Simulation summary

Fluorine at the nitrogen position paired with zinc at the gallium position in alpha-gallium(III) nitride (charge -1, atom: F with 2 Ga at 1.89 to 2.14 Å and 1 Zn at 2.08 Å, part of the defect) was studied in PBEsol ΔSCF on r2SCAN geometries (remark: such values missed their lab check, which had only other elements), where its F 1s core-level binding energy shift relative to substitutional F on the N site in charge state +2 equals -2.51 eV.

N on O's site next to N on O's site in monoclinic ZrO2 [P21/c] (charge +3, spin 1/2, on the O site with 3 Zr at a mean 2.09 Å and the O site with 3 Zr at a mean 2.09 Å, about C1 symmetry, nucleus: O with 4 Zr at 2.15 to 2.27 Å, 2.99 Å from the atom with the most spin) was studied in r2SCAN on HSE06 geometries (remark: the sign means little, as η is near 1), where its e²qQ/h for ¹⁷O equals -0.49 MHz.